With SevenNet-l3i5 (machine-learned potential), we obtain for HfWCN (space group P3m1, No. 156) a wavenumber of the lowest-lying optical phonon at the Brillouin zone centre (negative if imaginary) of 112.4 cm^-1.
With rigid-ion Morse (force field), we obtain for ordered Sn₀.₅Ge₀.₅O₂ (space group Cmmm, No. 65) (+0.8% axial strain in the [100] direction) a wavenumber of the lowest-lying optical phonon at the Brillouin zone centre (negative if imaginary) of 171.6 cm^-1.
With MACE-MPA-0+D3(BJ) (machine-learned potential), we obtain for InGaSeTe (space group P-3m1, No. 164) a wavenumber of the lowest-lying optical phonon at the Brillouin zone centre (negative if imaginary) of 16.39 cm^-1.
With EAM (force field), we obtain for TiTa (space group Cmmm, No. 65) ((001) in-plane biaxial strain of +3%, no out-of-plane cell relaxation) a wavenumber of the lowest-lying optical phonon at the Brillouin zone centre (negative if imaginary) of 79.50 cm^-1.
Calculations on SnSi₅ (space group P3m1, No. 156) with DFT-LDA yield a wavenumber of the lowest-lying optical phonon at the Brillouin zone centre (negative if imaginary) of 69.98 cm^-1.
Calculations on Pb₂HfTiO₆ (space group Pmm2, No. 25) with GGA-PBEsol yield a wavenumber of the lowest-lying optical phonon at the Brillouin zone centre (negative if imaginary) of -35.01 cm^-1.
With GGA-PBE, we obtain for an isolated sheet of AlN (in-plane strain: -1.6%, biaxial) a wavenumber of the lowest-lying optical phonon at the Brillouin zone centre (negative if imaginary) of 392.6 cm^-1.
Calculations on rocksalt ZrN (space group Fm-3m, No. 225) (+1.5% axial strain in the [001] direction) with r2SCAN meta-GGA yield a wavenumber of the lowest-lying optical phonon at the Brillouin zone centre (negative if imaginary) of 450.0 cm^-1.
With PET-OMAD-S (machine-learned potential), we obtain for HfSiO₄ (space group Cmmm, No. 65) (-2% isotropic strain within the (001) plane) a wavenumber of the lowest-lying optical phonon at the Brillouin zone centre (negative if imaginary) of 114.8 cm^-1.
With PET-OMat-S (machine-learned potential), we obtain for Zr₃Si₃N₈ (space group P-6, No. 174) a wavenumber of the lowest-lying optical phonon at the Brillouin zone centre (negative if imaginary) of -112.5 cm^-1.
Calculations on KSn₂AsBr₂ (space group P-6m2, No. 187) (+1.2% shear deformation between [0001] and [11-20]) with GGA-PBEsol yield a wavenumber of the lowest-lying optical phonon at the Brillouin zone centre (negative if imaginary) of 47.91 cm^-1.
With r2SCAN meta-GGA, we obtain for Sn2ZrTiO6 (space group Pmm2) a wavenumber of the lowest-lying optical phonon at the Brillouin zone centre (negative if imaginary) of -70.69 cm^-1.
Calculations on Hg₂ZnTe₃ (space group Imm2, No. 44) (+1.5% isotropic strain within the (010) plane) with Stillinger-Weber (force field) yield a wavenumber of the lowest-lying optical phonon at the Brillouin zone centre (negative if imaginary) of 47.63 cm^-1.
With PET-OMat-S (machine-learned potential), we obtain for InGa₃Al₂N₆ (space group Cm, No. 8) a wavenumber of the lowest-lying optical phonon at the Brillouin zone centre (negative if imaginary) of 96.32 cm^-1.
With PET-OMat-S (machine-learned potential), we obtain for Ti2TaAlRu4 (space group P4/mmm) a wavenumber of the lowest-lying optical phonon at the Brillouin zone centre (negative if imaginary) of 130.2 cm^-1.
With PET-OMAD-S (machine-learned potential), we obtain for a sheet of GeS (+2.4% uniaxial strain in its plane, at right angles to a shortest lattice vector, other dimensions held) a wavenumber of the lowest-lying optical phonon at the Brillouin zone centre (negative if imaginary) of 90.03 cm^-1.
With GGA-PBEsol, we obtain for PtS (space group P4₂/mmc, No. 131) (+1.8% shear deformation between [110] and [001]) a wavenumber of the lowest-lying optical phonon at the Brillouin zone centre (negative if imaginary) of 107.2 cm^-1.
Calculations on TiNbCu3 (space group I4mm) with PET-OMat-S (machine-learned potential) yield a wavenumber of the lowest-lying optical phonon at the Brillouin zone centre (negative if imaginary) of 120.9 cm^-1.
Calculations on HfZrIr₆B (space group P4mm, No. 99) with SevenNet-0 (machine-learned potential) yield a wavenumber of the lowest-lying optical phonon at the Brillouin zone centre (negative if imaginary) of 53.85 cm^-1.
With DFT-LDA, we obtain for CdZnTe2 (space group R3m) (-2.25% biaxial strain in the (0001) plane, other dimensions held) a wavenumber of the lowest-lying optical phonon at the Brillouin zone centre (negative if imaginary) of 30.24 cm^-1.
Calculations on InAlAsSb (space group Pmm2, No. 25) (+3.6% axial strain in the [001] direction) with PBE+D3(BJ) yield a wavenumber of the lowest-lying optical phonon at the Brillouin zone centre (negative if imaginary) of 53.79 cm^-1.
With PET-MAD-S 1.6 (machine-learned potential), we obtain for rocksalt HfC (space group Fm-3m, No. 225) (uniaxial [001] strain of +2%, laterally clamped) a wavenumber of the lowest-lying optical phonon at the Brillouin zone centre (negative if imaginary) of 349.4 cm^-1.
With MACE-MPA-0 (machine-learned potential), we obtain for ordered Ga₀.₅Al₀.₅P (space group R3m, No. 160) (at the lattice parameters of GaAlAs₂) a wavenumber of the lowest-lying optical phonon at the Brillouin zone centre (negative if imaginary) of 104.3 cm^-1.
With MACE-MPA-0 (machine-learned potential), we obtain for YSc2GaN4 (space group P4mm) a wavenumber of the lowest-lying optical phonon at the Brillouin zone centre (negative if imaginary) of -205.2 cm^-1.
Calculations on WMoS4 (space group P-6m2) (-1% uniaxial strain along [11-20]) with PET-OMAD-S+D3(BJ) (machine-learned potential) yield a wavenumber of the lowest-lying optical phonon at the Brillouin zone centre (negative if imaginary) of 36.49 cm^-1.
With DFT-LDA, we obtain for B2 AlRu (space group Pm-3m) (-1% uniaxial strain along [111]) a wavenumber of the lowest-lying optical phonon at the Brillouin zone centre (negative if imaginary) of 318.6 cm^-1.
Calculations on PbZnS₂ (space group R-3m, No. 166) with SevenNet-l3i5 (machine-learned potential) yield a wavenumber of the lowest-lying optical phonon at the Brillouin zone centre (negative if imaginary) of -88.18 cm^-1.
Calculations on an isolated sheet of MoReS₄ (ε = +1% along the shortest lattice translation, zero transverse strain) with GGA-PBEsol yield a wavenumber of the lowest-lying optical phonon at the Brillouin zone centre (negative if imaginary) of 107.6 cm^-1.
Calculations on Ga2BAs3 (space group P3m1) (-1% biaxial strain in the (0001) plane) with r2SCAN meta-GGA yield a wavenumber of the lowest-lying optical phonon at the Brillouin zone centre (negative if imaginary) of 59.81 cm^-1.
With PET-OMAD-S (machine-learned potential), we obtain for Na3As-type Na₃Sb (+1.6% isotropic strain within the (0001) plane) a wavenumber of the lowest-lying optical phonon at the Brillouin zone centre (negative if imaginary) of 43.55 cm^-1.
Calculations on GaBAs₂ (space group R3m, No. 160) with DFT-LDA yield a wavenumber of the lowest-lying optical phonon at the Brillouin zone centre (negative if imaginary) of 84.40 cm^-1.
Calculations on NiSi₂ (space group Fm-3m, No. 225) with PET-MAD-S 1.6 (machine-learned potential) yield a wavenumber of the lowest-lying optical phonon at the Brillouin zone centre (negative if imaginary) of 325.0 cm^-1.